{"compound": "HgCsSbSe3", "space_group": "Cmc21, #36", "system": "-2% isotropic strain within the (100) plane", "method": "DFT-LDA", "longest distance from Cs to its first shell of neighbours [Å]": 3.748, "strain normal to the (100) plane [%]": 1.312}